Computed values

According to hybrid DFT (HSE06), adjacent substitutional iron (on the tungsten site) and oxygen (on the selenium site) in free-standing monolayer 2H-WSe₂ (remark: such sites, shapes and spins missed their lab check) has a total spin moment, charge state -2 of 4 μB, a Fe–O bond length to the nearest neighbor (q = -2) of 2.10 Å, a Bader (QTAIM) charge of the Fe atom, q = -2 of 1.17 e, an O–W bond length to the nearest neighbor (q = -2) of 1.98 Å and a Bader (QTAIM) charge of the O atom, q = -2 of -1.18 e.
At the LAK on r²SCAN geometries level, an In atom (bonded to 6 O at 2.09 to 2.34 Å) in amorphous-phase In₂O₃ (defect-free quenched configuration #7) (remark: such values missed their lab check, which had only other elements; a learned potential made the glass) shows a C_Q(¹¹⁵In) of -280 MHz.